First-principles data

Compound  Case  Theory  Remark  Lattice thermal conductivity κL at 300 K for a boundary mean free path of 20 nm [W m-1 K-1]  Lattice thermal conductivity κL at 300 K for a boundary mean free path of 100 nm [W m-1 K-1]  Lattice thermal conductivity κL at 300 K for a boundary mean free path of 1000 nm [W m-1 K-1]
beta-carborundum  vacancy on the C sublattice, q = +2, n_def = 1 × 10²⁰ cm⁻³, no scattering by free carriers  r2SCAN + T-matrix and Boltzmann transport  this method missed its lab check on dopants that give free carriers; the defect's scattering is probably a little low; may not be converged in the phonon mesh; a lower structure may have been missed; this charge state may not be the stable one  29.0  60.1  102